Formula & Space group & Case & Theory & Remark & Mean distance from the doped site to its 3 nearest neighbours [Å] \\
\hline
Hf6CN3 & #6 & Zr incorporated on the Hf sublattice (Zr_Hf) (site 1 of 6), 16.7% Zr substitution & DFT-r2SCAN & doubtful & 2.319 \\
iridium platinum oxide (IrPtO4) & #164 & Cl incorporated on the O sublattice (Cl_O) (next to 3 Pt), -1.6% equibiaxial strain parallel to (0001), Cl doping level 25% & PBE+D3(BJ) & doubtful & 2.475 \\